crystal & case & functional & remark & defect binding energy at the domain wall, where positive values favour binding [eV] \\
\hline
Al in place of Hf paired with a vacancy of O at the head-to-tail 90° domain wall on (011) in polar orthorhombic (Pca21) HfO2 & a twin that exchanges b and c, by the operation (a,c,b), charge +1, defect at (0.5, 0, 0.5) and (0.25, -0.25, 0.75) of the non-polar parent's cell, 3-fold O site, one defect per 74 Å² of wall & r2SCAN+rVV10 & not checked against measurements; the periodic cell distorts the wall's potential step; the wall slides freely from some places; uncorrected for its images' field, which can attract the wall & 0.487 \\